Formula	Symmetry	Case	Functional	Remark	Result
a-InGaZnO₄ model prepared by cooling at 3 K/ps	-	In atom (bonded to 6 O; 3.85 Å from the defect) at interstitial H (charge +1; as a hydroxyl; nearest metals Zn at 2.6 Å, Ga at 2.6 Å, Zn at 2.7 Å, In at 2.8 Å and In at 3.2 Å)	r2SCAN meta-GGA	such values missed their lab check, which had only other elements; a learned potential made the glass; includes a lasting rearrangement of the glass	¹¹⁵In quadrupolar coupling constant C_Q 267 MHz; asymmetry η_Q of the quadrupole coupling tensor 0.07
gas-phase reaction WCl2(OiPr)4 → WCl(OiPr)4 + Cl	-	-	a collision-limit estimate on ωB97M(2)//PBE0-D3(BJ)	not checked against measurements	log10 of the upper limit to the high-pressure-limit rate constant (s⁻¹) at 200 °C -19.7; log10 of the upper limit to the high-pressure-limit rate constant (s⁻¹) at 300 °C -13.2; log10 of the upper limit to the high-pressure-limit rate constant (s⁻¹) at 400 °C -8.7
CH₃CH(CH₃)NCCHNC(C)CH₃* → CH₃CH(CH₃)NCCHN* + CH₃CC* on Al/Co-terminated CoAl(110)	-	-	harmonic transition-state theory on rev-vdW-DF2	this method missed its lab check on barriers; the program warned about an electronic state	log10 k_fwd (s⁻¹) at 200 °C 5.1; log10 k_fwd (s⁻¹) at 300 °C 6.6; log10 k_fwd (s⁻¹) at 400 °C 7.6; log10 of the reverse rate constant in s⁻¹ at 300 °C, per site at unit coverages 5.6
a-InZnO (In:Zn = 2:1)	-	O atom (neighbours In at 2.16 Å (which has 4 O), In at 2.23 Å (6 O), In at 2.32 Å (6 O), In at 2.34 Å (6 O); 4.51 Å from the defect) at an O vacancy holding one H (charge 0; as H on metal; the missing O was bonded to 4 In; nearest metals In at 2.0 Å, In at 2.2 Å, In at 2.2 Å, In at 2.7 Å and Zn at 3.6 Å)	LAK on r2SCAN geometries	a learned potential made the glass; it may ionize in a larger cell; this form is never the stable one in HSE06	N_s↑ − N_s↓ in the atom's PAW sphere 0.007 electrons; p component of the local spin magnetization in the PAW sphere 0.071 electrons
gaseous RuF(CO)⁻	-	triplet, anion of: carbonylfluororuthenium	ωB97X-D3(BJ)	-	Hirshfeld charge on Ru 0.02 e; Hirshfeld charge on F -0.51 e; net Hirshfeld charge on coordinated CO -0.51 e; Hirshfeld spin population ρ_spin(Ru) 2.01; Hirshfeld spin population ρ_spin(F) 0.02; Hirshfeld fragment spin population ρ_spin of the carbonyl ligand -0.03
calcium-doped Hf₀.₅Zr₀.₅O₂, monoclinic P21/c polymorph, 3.12% cation-site substitution, 1.56% of O sites vacant as compensation	-	zero stress, one Zr₁₆Hf₁₅CaO₆₃ special quasirandom structure (SQS)	r2SCAN+rVV10	-	average Bader charge of Ca 1.57 e; average Bader charge of Hf 2.72 e; average Bader charge of Zr 2.68 e; average Bader charge of O -1.35 e
clean Mo(110) surface	-	surface Mo atom (bonded to 10 Mo, and to N of the adsorbate; 0.1 Å above the adsorbate-free surface's top heavy atom) beside intact adsorbed NF3, at a coverage of 0.89/nm²	r2SCAN on r2SCAN+rVV10 geometries	at best metastable, as a reacted form is lower	ground-state QTAIM charge of Mo 0.09 e; Bader charge on Mo in the core-hole state, including the charge of the hole -0.34 e
monoclinic ZrO2	P21/c	interstitial As	HSE06 hybrid DFT	a lower state may be missing; this method missed its lab check	maximum stable charge state 5 e; minimum stable charge state -3 e
P-4m2 Si₃Ge with 1.9×10²⁰ B atoms/cm³ occupying 1.56% of the Ge positions	-	ordered alloy supercell, periodic charge-neutral doping, pristine r2SCAN lattice constants, SOC not included	r2SCAN meta-GGA	the same calculation in HSE06 missed its lab check	calculated change in E_g with doping (host-like valence edge to host-like conduction edge) 0.001 eV
hexagonal CaCu₅	P6/mmm, No. 191	-	PBEsol + Boltzmann transport	the same calculation in r2SCAN missed its lab check	electrical resistivity due to phonon scattering at 295 K, current along a 6.27 μΩ-cm; electron-phonon resistivity at 295 K along [001] 3.76 μΩ-cm; directionally averaged electron-phonon resistivity at 295 K 5.13 μΩ-cm
clean Si0.75Ge0.25(001)-2×1, strained to the lattice of Si (−1.0%)	-	reaction As (adatom) + Si (top layer) → As (top layer) + Si (adatom) (an adatom's exchange into the top layer), 2.36 nm² cell	rev-vdW-DF2//r2SCAN+rVV10	not checked against measurements; a bare dimer is flat rather than buckled in some state; one random arrangement of the alloy	reaction energy 0.04 eV; reaction energy for forming the product at the most favourable site found -0.28 eV
SiO2 on Si(001) under 1.5% biaxial tension	-	Si dangling bond (backed by three Si, a model of the Pb1 centre) near the interface, 1.1 Å into the Si from interface 1, Fermi level at the VBM of Si, against H2 molecules	r2SCAN meta-GGA	one site in one model; not checked against measurements	E^f (q = +1), H-passivated site as reference 1.26 eV; E^f (q = 0), H-passivated site as reference 1.02 eV; E^f (q = -1), H-passivated site as reference 1.80 eV
oxygen vacancy in amorphous In–Ga–Zn–O (In:Ga:Zn = 3:1:2)	-	168-atom supercell, sample 1, E_F at the CBM, referenced to ½O₂	HSE06 (relaxed in HSE06)	a learned potential made the glass; not checked against measurements; corrected for the glass's own relaxation	lowest defect formation energy over all sites, charge state +2 1.17 eV
CH adlayer on the Al/Rh-terminated RhAl(110) surface	-	periodic surface cell of 1.01 square nanometres	rev-vdW-DF2	-	work function at an adsorbate density of 7.9 nm⁻² 4.37 eV; mean atoms-in-molecules (Bader) net charge per adsorbate at 7.9 per square nanometre -0.97 e; work function at an adsorbate density of 9.9 nm⁻² 4.33 eV; mean atoms-in-molecules (Bader) net charge per adsorbate at 9.9 per square nanometre -0.89 e
unstrained Si₀.₅Ge₀.₅(001) with an overlayer of SiO₂	-	Si atom (bonded to 2 O at 1.62 to 1.65 Å, 1 Si at 2.37 Å and 1 Ge at 2.44 Å; 1.0 Å into the Si0.5Ge0.5 from the interface) in a stack	HSE06 ΔSCF	atoms' shifts narrowly missed their lab check; one small model of the interface; the alloy is an ordered stand-in; the frozen core made Si's shifts 12% too large in test molecules	core-level shift (CLS) of Si 2p from its mean binding energy at interior sites of the Si₀.₅Ge₀.₅ 1.94 eV
wurtzite AlN	P6₃mc, No. 186	aluminum vacancy adjacent to boron at the aluminum position, charge -2, spin 1/2, about C1 symmetry, nucleus: Al with 4 N at 1.87 to 1.95 Å, 1.95 Å from the atom with the most spin	PBEsol on HSE06 geometries	the isotropic part lacks core polarization	isotropic component of the aluminum-27 hyperfine interaction -19.7 MHz; b(²⁷Al) = (A_∥ − A_iso)/2 0.74 MHz